DFT results

[r2SCAN+U+rVV10] Br6Cs2NaV (No. 225): effective density of states in the valence band at 300 K = 3.1e+20 cm⁻³, valence-band separation E_v1 − E_v2 within the VBM spin channel = 0.04 eV, magnitude of the VBM offset between spin channels = 0.18 eV
[r2SCAN+U] manganese(IV) selenite (No. 14): effective density of states in the valence band at 300 K = 1.5e+20 cm⁻³, valence-band separation E_v1 − E_v2 within the VBM spin channel = 0.00 eV, magnitude of the VBM offset between spin channels = 0.24 eV
[DFT-r2SCAN] Eu2GeB2O8 (Pbcn): effective density of states in the valence band at 300 K = 8.3e+19 cm⁻³, valence-band separation E_v1 − E_v2 within the VBM spin channel = 0.00 eV, magnitude of the VBM offset between spin channels = 0.60 eV
[r2SCAN+U] Y2CoCrO6 (P21/c): effective density of states in the valence band at 300 K = 2.6e+20 cm⁻³, valence-band separation E_v1 − E_v2 within the VBM spin channel = 0.00 eV, magnitude of the VBM offset between spin channels = 0.80 eV
[DFT-r2SCAN] AgCaF6Na2 (No. 1): effective density of states in the valence band at 300 K = 1.1e+21 cm⁻³, valence-band separation E_v1 − E_v2 within the VBM spin channel = 0.99 eV, magnitude of the VBM offset between spin channels = 0.29 eV
[DFT-r2SCAN] K6AmO6 (R-3): effective density of states in the valence band at 300 K = 7e+20 cm⁻³, valence-band separation E_v1 − E_v2 within the VBM spin channel = 0.00 eV, magnitude of the VBM offset between spin channels = 0.99 eV
[r2SCAN+rVV10] AgCl6NaNp (No. 163): effective density of states in the valence band at 300 K = 3.4e+20 cm⁻³, valence-band separation E_v1 − E_v2 within the VBM spin channel = 0.00 eV, magnitude of the VBM offset between spin channels = 0.24 eV
[DFT-r2SCAN] CoNbRuSn (No. 216): effective density of states in the valence band at 300 K = 4.1e+20 cm⁻³, valence-band separation E_v1 − E_v2 within the VBM spin channel = 0.00 eV, magnitude of the VBM offset between spin channels = 0.14 eV
[DFT-r2SCAN] O6RhSrTe (No. 149): effective density of states in the valence band at 300 K = 6.5e+19 cm⁻³, valence-band separation E_v1 − E_v2 within the VBM spin channel = 0.33 eV, magnitude of the VBM offset between spin channels = 0.23 eV
[r2SCAN+rVV10] Cs2AmO2Cl4 (C2/m): effective density of states in the valence band at 300 K = 6.2e+19 cm⁻³, valence-band separation E_v1 − E_v2 within the VBM spin channel = 0.04 eV, magnitude of the VBM offset between spin channels = 0.30 eV
[r2SCAN+U+rVV10] Br6CsDyMn (No. 149): effective density of states in the valence band at 300 K = 4.1e+20 cm⁻³, valence-band separation E_v1 − E_v2 within the VBM spin channel = 0.00 eV, magnitude of the VBM offset between spin channels = 0.62 eV
[r2SCAN+rVV10] Br2Cl4Pu (No. 12): effective density of states in the valence band at 300 K = 2.5e+20 cm⁻³, valence-band separation E_v1 − E_v2 within the VBM spin channel = 0.27 eV, magnitude of the VBM offset between spin channels = 0.03 eV
[r2SCAN+U] vanadium fluorophosphate (No. 2): effective density of states in the valence band at 300 K = 6e+20 cm⁻³, valence-band separation E_v1 − E_v2 within the VBM spin channel = 0.27 eV, magnitude of the VBM offset between spin channels = 0.90 eV
[r2SCAN+rVV10] Cl3HPu (No. 2): effective density of states in the valence band at 300 K = 6.8e+20 cm⁻³, valence-band separation E_v1 − E_v2 within the VBM spin channel = 0.00 eV, magnitude of the VBM offset between spin channels = 2.18 eV
[DFT-r2SCAN] Rb2Zn3PuF12 (R-3m): effective density of states in the valence band at 300 K = 1.9e+20 cm⁻³, valence-band separation E_v1 − E_v2 within the VBM spin channel = 0.42 eV, magnitude of the VBM offset between spin channels = 0.00 eV
[DFT-r2SCAN] Ce2N6PuTa (No. 14): effective density of states in the valence band at 300 K = 3.2e+20 cm⁻³, valence-band separation E_v1 − E_v2 within the VBM spin channel = 0.00 eV, magnitude of the VBM offset between spin channels = 0.47 eV